First-principles data

Calculations on a (100)-oriented surface of triclinic MgTiO3 (magnesium metatitanate) (P-1) (10.0 Å thick film) with MACE-MPA-0 (machine-learned potential) yield an E_surf of 0.86 J/m^2. Calculations on monoclinic Hf2Te(100) (C2/m) (7.5 Å thick film) with hybrid DFT (HSE06) (remark: doubtful: it includes the strain energy of another functional's geometry) yield an E_surf of 0.90 J/m^2. Calculations on tetragonal MoRh4Pt4(100) (I4/mmm) (12.2 Å thick film) with DFT (PBEsol) yield an E_surf of 2.71 J/m^2. Calculations on tetragonal ScNiC2(100) (P4/nmm) (10.0 Å thick film) with DFT-LDA (remark: doubtful: it includes the strain energy of another functional's geometry) yield an E_surf of 2.49 J/m^2. With DFT (PBEsol), we obtain for cubic Fe3Ge(110) (Fm-3m) (8.0 Å thick film) an E_surf of 2.17 J/m^2. With r2SCAN+rVV10, we obtain for rhombohedral NiCu4Al2(11-20) (R3m) (4.0 Å thick film) an E_surf of 1.90 J/m^2. Calculations on monoclinic RuIr3Co(100) (C2/m) (9.7 Å thick film) with vdW-DF2 (remark: doubtful: it includes the strain energy of another functional's geometry) yield an E_surf of 2.11 J/m^2. With DFT (r2SCAN), we obtain for rhombohedral TiPt2Al4(10-11) (R-3m) (10.9 Å thick film) an E_surf of 1.87 J/m^2. With r2SCAN+rVV10, we obtain for orthorhombic WCrB(100) (Pnma) (8.8 Å thick film) an E_surf of 3.90 J/m^2. With DFT (r2SCAN), we obtain for tetragonal V4MoIr5(110) (P4/mmm) (5.8 Å thick film) an E_surf of 3.29 J/m^2. Calculations on monoclinic Al5NAs4(010) (Cm) (5.8 Å thick film) with r2SCAN+D4 (remark: doubtful: it includes the strain energy of another functional's geometry) yield an E_surf of 0.94 J/m^2. With MS0, we obtain for orthorhombic AuAg4Al(010) (Cmmm) (18.8 Å thick film) (remark: doubtful: it includes the strain energy of another functional's geometry) an E_surf of 1.05 J/m^2. With DFT (r2SCAN), we obtain for tetragonal Cs4TlCl5(110) (I4) (15.1 Å thick film) an E_surf of 0.17 J/m^2. Calculations on hexagonal SrCu3Si2(10-10) (P6_3/mmc) (7.0 Å thick film) with optPBE-vdW (remark: doubtful: it includes the strain energy of another functional's geometry) yield an E_surf of 1.21 J/m^2. Calculations on tetragonal Ta3Nb4(110) (I4/mmm) (9.3 Å thick film) with DFT (r2SCAN) yield an E_surf of 2.34 J/m^2. Calculations on hexagonal V4InC2As(11-20) (P-6m2) (7.6 Å thick film) with DFT (r2SCAN) yield an E_surf of 2.33 J/m^2. With DFT (PBEsol), we obtain for cubic MgScRhZn(110) (F-43m) (6.8 Å thick film) an E_surf of 1.35 J/m^2. Calculations on the (10-11) surface of Pd2AuSi4 (R-3m) (10.0 Å film) with r2SCAN+SOC (remark: doubtful: it includes the strain energy of another functional's geometry) yield an E_surf of 0.89 J/m^2. Calculations on rhombohedral MgPb4S2Se3(11-20) (R3m) (6.2 Å thick film) with PET-OMat-S (machine-learned potential) (remark: doubtful: the cells may differ in a second way, such as a distortion that only some of them made, so their differences needn't come from the stated change) yield an E_surf of 0.44 J/m^2. With DFT (r2SCAN), we obtain for cubic MgRhCoSi(110) (F-43m) (6.2 Å thick film) an E_surf of 1.62 J/m^2. Calculations on orthorhombic ScZrZn2(010) (Cmcm) (4.7 Å thick film) with hybrid DFT (HSE06) (remark: doubtful: it includes the strain energy of another functional's geometry) yield an E_surf of 1.47 J/m^2. With HISS, we obtain for monoclinic GeSi2O6(010) (C2/c) (11.1 Å thick film) (remark: doubtful: it includes the strain energy of another functional's geometry) an E_surf of 2.23 J/m^2. Calculations on hexagonal Pd3In(0001) (P6_3/mmc) (20.4 Å thick film) with WC (remark: doubtful: it includes the strain energy of another functional's geometry) yield an E_surf of 1.41 J/m^2. Calculations on monoclinic Ba2SrWO6(010) (C2/m) (6.0 Å thick film) with WC (remark: doubtful: it includes the strain energy of another functional's geometry) yield an E_surf of 0.83 J/m^2.